{"formula": "orthorhombic Ba2Sn3Sb6", "sg": "Pnma, orthorhombic", "xc": "r2SCAN with spin–orbit coupling", "valence-band spin splitting [meV]": 0.00, "spin-splitting parameter α of the valence band [eV Å]": 0.00, "SOC-induced conduction-band spin splitting [meV]": 0.00, "k-linear conduction-band spin-splitting coefficient [eV Å]": 0.00}
{"formula": "tetragonal Sr2ScO3I", "sg": "P4/nmm, tetragonal", "xc": "r2SCAN with spin–orbit coupling", "valence-band spin splitting [meV]": 0.00, "spin-splitting parameter α of the valence band [eV Å]": 0.00, "SOC-induced conduction-band spin splitting [meV]": 0.00, "k-linear conduction-band spin-splitting coefficient [eV Å]": 0.00}
{"formula": "triclinic C8H13NO7", "sg": "P-1, triclinic", "xc": "r2SCAN with spin–orbit coupling", "valence-band spin splitting [meV]": 0.00, "spin-splitting parameter α of the valence band [eV Å]": 0.00, "SOC-induced conduction-band spin splitting [meV]": 0.00, "k-linear conduction-band spin-splitting coefficient [eV Å]": 0.00}
{"formula": "rhombohedral Cs3Au3As2", "sg": "R-3m, rhombohedral", "xc": "r2SCAN with spin–orbit coupling", "valence-band spin splitting [meV]": 0.00, "spin-splitting parameter α of the valence band [eV Å]": 0.00, "SOC-induced conduction-band spin splitting [meV]": 0.00, "k-linear conduction-band spin-splitting coefficient [eV Å]": 0.00}
{"formula": "orthorhombic Ca4N2Se", "sg": "Cmcm, orthorhombic", "xc": "r2SCAN with spin–orbit coupling", "valence-band spin splitting [meV]": 0.00, "spin-splitting parameter α of the valence band [eV Å]": 0.00, "SOC-induced conduction-band spin splitting [meV]": 0.00, "k-linear conduction-band spin-splitting coefficient [eV Å]": 0.00}
{"formula": "monoclinic SrAgO2", "sg": "C2/m, monoclinic", "xc": "r2SCAN with spin–orbit coupling", "valence-band spin splitting [meV]": 0.00, "spin-splitting parameter α of the valence band [eV Å]": 0.00, "SOC-induced conduction-band spin splitting [meV]": 0.00, "k-linear conduction-band spin-splitting coefficient [eV Å]": 0.00}
{"formula": "tetragonal La5AgSe8", "sg": "I-4, tetragonal", "xc": "r2SCAN with spin–orbit coupling", "valence-band spin splitting [meV]": 5, "spin-splitting parameter α of the valence band [eV Å]": 0.06, "SOC-induced conduction-band spin splitting [meV]": 0.00}
{"formula": "orthorhombic PaS2I", "sg": "Pmmn, orthorhombic", "xc": "r2SCAN with spin–orbit coupling", "valence-band spin splitting [meV]": 0.00, "spin-splitting parameter α of the valence band [eV Å]": 0.00, "SOC-induced conduction-band spin splitting [meV]": 0.00, "k-linear conduction-band spin-splitting coefficient [eV Å]": 0.00}